[DFT (PBEsol)] ZrTiW2N4 (space group I-4m2): density of states within about 0.2 eV of the Fermi level = 0.526 states/eV per atom
[r2SCAN+SOC] TiP-type zirconium monoarsenide (space group P63/mmc), under 8 GPa: density of states within about 0.2 eV of the Fermi level = 0.289 states/eV per atom
[AM05] IrCuAl (space group P3m1): density of states within about 0.2 eV of the Fermi level = 0.437 states/eV per atom, mean Fermi velocity = 5.527 10⁵ m/s
[DFT (LDA)] Al3Ag (space group P4/mmm), keeping the Ru3Ag lattice (remark: doubtful): density of states within about 0.2 eV of the Fermi level = 0.291 states/eV per atom, mean Fermi velocity = 9.639 10⁵ m/s
[DFT (PBE)] AuIn2 (space group Fm-3m): density of states within about 0.2 eV of the Fermi level = 0.349 states/eV per atom, mean Fermi velocity = 11.78 10⁵ m/s
[DFT (PBE)] rock-salt yttrium monosulfide (space group Fm-3m), under 0.5 GPa: density of states within about 0.2 eV of the Fermi level = 0.443 states/eV per atom, mean Fermi velocity = 9.024 10⁵ m/s
[DFT (LDA)] A15 Mo3Ge (remark: doubtful): density of states within about 0.2 eV of the Fermi level = 0.514 states/eV per atom
[DFT (PBE)] LiAg7 (space group Fm-3m), keeping the LiPt7 lattice: density of states within about 0.2 eV of the Fermi level = 0.286 states/eV per atom
[DFT (r2SCAN)] lanthanum monoselenide (LaSe) (space group Fm-3m), keeping the LaTe lattice: density of states within about 0.2 eV of the Fermi level = 0.801 states/eV per atom, mean Fermi velocity = 5.397 10⁵ m/s, Drude plasma energy (mean over directions) = 4.579 eV, resistivity times mean free path, ρλ (mean over directions) = 13.74 10⁻¹⁶ Ω m²
[DFT (r2SCAN)] fluorite-type AuGa2: density of states within about 0.2 eV of the Fermi level = 0.292 states/eV per atom, mean Fermi velocity = 11.58 10⁵ m/s
[DFT (PBEsol)] AuCu3-type Pt3Y: density of states within about 0.2 eV of the Fermi level = 0.685 states/eV per atom, mean Fermi velocity = 4.065 10⁵ m/s, Drude plasma energy (mean over directions) = 4.993 eV, resistivity times mean free path, ρλ (mean over directions) = 10.21 10⁻¹⁶ Ω m²
[DFT (PBEsol)] α-tantalum: density of states within about 0.2 eV of the Fermi level = 1.306 states/eV per atom, mean Fermi velocity = 6.119 10⁵ m/s